First-principles data

We ran r2SCAN meta-GGA on ZnNi4Np (F-43m) (element: H) and found that its average binding energy Eb of H in the voids of the host lattice is 0.04 eV/atom, its ΔV/V0 on H insertion is 9.7 %, its hydrogen uptake in atoms per formula unit is 2, its decomposition energy after filling with hydrogen (negative if stable) is 110 meV/atom and its volume expansion per absorbed hydrogen atom is 3.9 Å3.
We ran DFT (PBE) on Fe5Sb4 (P6_3/mmc) and found that its crystallographic density Dx is 8.46 g/cc, its energy above the lowest-energy combination of other phases is 78 meV/atom, its cohesive energy (E_coh) is 3.86 eV/atom and its electronic DOS g(EF) is 0.95 per eV per atom.
When Be2Co3Si (P-3m1) is calculated with r2SCAN meta-GGA, the formation enthalpy is -0.4 eV/atom.
When Rb3Mo2Cl9 (R3m) is calculated with DFT (PBE), the total magnetic moment per atom is 0.4 μ_B/atom.